{"compound": "bare Cu(111)", "system": "reaction HfCp(OMe)3 → Hf(C5H5)(OMe)2* + OMe* (HfCp(OMe)3 = (cyclopentadienyl)trimethoxohafnium) at a full inhibitor layer of acetylacetone (enol) (bound by Hacac → C5H7O2* + ½ H2; 2.7 per nm²), less one molecule per cell,, 1.48 nm² cell", "method": "rev-vdW-DF2//r2SCAN+rVV10", "remark": "not checked against measurements; the inhibitors move aside, over an unknown barrier", "reaction energy (from the separated reactants to the adsorbed products) [eV]": 0.16}
{"compound": "amorphous HfO2 with 6.7 OH per nm²", "system": "reaction O-H* + Hf(OiPr)4 → O-Hf(OiPr)3* + iPrOH (Hf(OiPr)4 = tetraisopropoxohafnium) at a full inhibitor layer of (dimethylamino)trimethylsilane (bound by SiMe3(NMe2) + H* → SiC3H9* + C2H7N; 2.5 per nm²), 1.19 nm² cell", "method": "rev-vdW-DF2//r2SCAN+rVV10", "remark": "not checked against measurements; a surface atom is drawn up, over an unknown barrier; one patch of a glass that a learned potential made", "reaction energy (from the separated reactants to the adsorbed products) [eV]": -0.20, "reaction energy (from the separated reactants to the separated products) [eV]": 0.37}
{"compound": "Cu2O(100) with 5.6 bridging OH per nm² (a model of copper's native oxide), carrying the product of O-H* + Ru(acac)2(CO)2 → O-Ru(acac)(CO)2* + Hacac", "system": "reaction Ru(acac)(CO)2* + H2 → RuH(CO)2* + Hacac, 1.43 nm² cell, gas at 10 Pa", "method": "transition-state theory on optB88-vdW//r2SCAN+rVV10", "remark": "not checked against measurements; the precursor's own reaction is doubtful; the reference surface relaxed to a lower form; the surface rearranged as it relaxed", "Arrhenius activation energy of desorption of the gaseous product (250 °C) [eV]": 1.53, "log10 of the rate constant of desorption of the gaseous product in s⁻¹ (250 °C)": 5.0}
{"compound": "amorphous SiO2 with 4.1 OH/nm²", "system": "reaction O-[C3H9Si]* + Ir(MeCp)(chd) → O-Ir(chd)* + [C3H9Si]MeCp (Ir(MeCp)(chd) = (1,3-cyclohexadiene)(methylcyclopentadienyl)iridium) at a full inhibitor layer of (dimethylamino)trimethylsilane (bound by SiMe3(NMe2) + H* → SiC3H9* + C2H7N; 2.8 per nm²), at a gas pressure of 10 Pa, in a 1.45 nm² simulation cell", "method": "transition-state theory on r2SCAN+rVV10", "remark": "not checked against measurements; from a constrained structure, not a true saddle; one patch of a glass that a learned potential made; the final products' energy is unknown; the slab has a lower form; with estimated vibrations", "log10 of the net rate per site in s⁻¹, ignoring competing reactions (150 °C)": -48.3, "log10 of the net rate per site in s⁻¹, ignoring competing reactions (250 °C)": -39.4, "log10 of the net rate per site in s⁻¹, ignoring competing reactions (350 °C)": -33.4}
{"compound": "bare Ru(0001)", "system": "trihydrido(trimethylamine)aluminium adsorbed on a full inhibitor layer of butanethiol (bound by BuSH → C4H9S* + ½ H2; 5.7 per nm²), 1.57 nm² cell, gas at 10 Pa", "method": "transition-state theory on optB88-vdW//r2SCAN+rVV10", "remark": "not checked against measurements; with estimated vibrations", "log10 of the equilibrium fractional coverage by the intact molecule, ignoring reactions (250 °C)": -9.0}
{"compound": "bare W(110)", "system": "reaction [C4H9S]* + Hf(OiPr)4 → OiPr* + [C4H9S]Hf(OiPr)3 (Hf(OiPr)4 = tetraisopropoxohafnium) at a full inhibitor layer of butanethiol (bound by BuSH → C4H9S* + ½ H2; 6.1 per nm²), less one molecule per cell,, 1.48 nm² cell", "method": "optB88-vdW//r2SCAN+rVV10", "remark": "not checked against measurements; from a constrained structure, not a true saddle; the reference layer relaxed to a lower form", "transition-state energy (relative to the separated reactants) [eV]": 5.59, "activation barrier (from the adsorbed state) [eV]": 6.64}
{"compound": "(110) face of molybdenum with a half monolayer of atomic oxygen adsorbed in threefold hollow positions (2×1 periodicity)", "system": "reaction [C6H5N]H* + Hf(NMe2)4 → [C6H5N]Hf(NMe2)3* + HNMe2 (Hf(NMe2)4 = tetrakis(dimethylamido)hafnium) at a full inhibitor layer of aniline (bound by aniline → C6H6N* + ½ H2; 3.9 per nm²), less one molecule per cell,, at a gas pressure of 10 Pa, in a 1.82 nm² simulation cell", "method": "transition-state theory on rev-vdW-DF2//r2SCAN+rVV10", "remark": "not checked against measurements; from a constrained structure, not a true saddle; with estimated vibrations", "log10 of the net rate per site in s⁻¹, ignoring competing reactions (150 °C)": -21.1, "log10 of the net rate per site in s⁻¹, ignoring competing reactions (250 °C)": -18.5, "log10 of the net rate per site in s⁻¹, ignoring competing reactions (350 °C)": -16.7}
{"compound": "bare cubic TaN(100), distorted", "system": "reaction Ru(C6H6)(chd) → C12H13Ru* + H* (by C-H scission, on the surface's metal atoms; Ru(C6H6)(chd) = (benzene)(1,3-cyclohexadiene)ruthenium), at a gas pressure of 10 Pa, in a 1.54 nm² simulation cell", "method": "transition-state theory on r2SCAN+rVV10", "remark": "this method missed its lab check on sticking probabilities; a higher saddle may lie on the way; a lower path may exist; a structure isn't fully relaxed; the ideal slab's distortion is peculiar to this cell", "log10 of the reverse rate constant in s⁻¹ (250 °C)": 7.0, "log10 of the reaction probability per collision (250 °C)": 0.0}